## ferroelectric Pca2_1 ZrO$_{2}$(001) film sandwiched between Al(110) electrodes under short-circuit conditions, 8 cation planes thick, fcc Al strained to fit the film, abrupt single-domain model, polarization counted from cubic fluorite, polarized from bottom to top, with one O moved from the film's outermost layer into the electrode at the top interface, one per 80 Å², neutral cell
PBEsol on r2SCAN+rVV10 geometries results
remark: the same calculation in r2SCAN+rVV10 missed its lab check; the electrode is strained by up to 6.5%; an electrode reconstructed
energy change on moving that oxygen atom into the electrode: 0.29 eV

## short-circuited RuO$_{2}$(100)/Hf$_{0.5}$Zr$_{0.5}$O$_{2}$(001)/RuO$_{2}$(100) capacitor with a polar Pca2_1 film and O-terminated electrodes, 8 cation planes thick, ordered alloy, rutile RuO2 strained to fit the film, abrupt single-domain model, polarization counted from cubic fluorite, polarized from bottom to top, with one O moved from the film's outermost layer into the electrode at the top interface, one per 79 Å², neutral cell
PBEsol on r2SCAN+rVV10 geometries results
remark: the same calculation in r2SCAN+rVV10 missed its lab check; the film became distorted at an interface
energy change on moving that oxygen atom into the electrode: 4.66 eV

## shorted ZrO$_{2}$ FeCAP (Pca21 phase, (001) orientation) with RhAl(110) on both sides, 8 cation planes thick, CsCl-type RhAl strained to fit the film, abrupt single-domain model, polarization counted from cubic fluorite, polarized from bottom to top, with one O moved from the film's outermost layer into the electrode at the bottom interface, one per 80 Å², neutral cell
PBEsol on r2SCAN+rVV10 geometries results
remark: the same calculation in r2SCAN+rVV10 missed its lab check; the moved atom left the layer that it was put in
energy change on moving that oxygen atom into the electrode: 1.34 eV

## a shorted capacitor of polar (Pca21) Hf0.5Zr0.5O2 (001) between Nb-ended NbN(111) electrodes, 8 cation planes thick, ordered alloy, rock-salt NbN strained to fit the film, abrupt single-domain model, polarization counted from cubic fluorite, polarized from bottom to top, with one O moved from the film's outermost layer into the electrode at the top interface, one per 79 Å², neutral cell
r2SCAN+rVV10 results
remark: this method missed its lab check; an electrode reconstructed; includes a change in the film far from the defect
energy change on moving that oxygen atom into the electrode: 2.46 eV

## short-circuited TaC(111)/Hf$_{0.5}$Zr$_{0.5}$O$_{2}$(001)/TaC(111) capacitor with a polar Pca2_1 film and Ta-terminated electrodes, 8 cation planes thick, ordered alloy, rock-salt TaC strained to fit the film, abrupt single-domain model, polarization counted from cubic fluorite, polarized from bottom to top, with one O moved from the film's outermost layer into the electrode at the top interface, one per 79 Å², neutral cell
PBEsol on r2SCAN+rVV10 geometries results
remark: the same calculation in r2SCAN+rVV10 missed its lab check; an electrode reconstructed; the defect may be spread over several sites
energy change on moving that oxygen atom into the electrode: 2.87 eV

## a shorted capacitor of polar (Pca21) Hf0.5Zr0.5O2 (001) between Ru(0001) electrodes, 8 cation planes thick, ordered alloy, hcp Ru strained to fit the film, abrupt single-domain model, polarization counted from cubic fluorite, polarized from bottom to top, with one O moved from the film's outermost layer into the electrode at the top interface, one per 79 Å², neutral cell
RPBE on r2SCAN+rVV10 geometries results
remark: the same calculation in r2SCAN+rVV10 missed its lab check; the electrode is strained by up to 5.9%
energy change on moving that oxygen atom into the electrode: 3.64 eV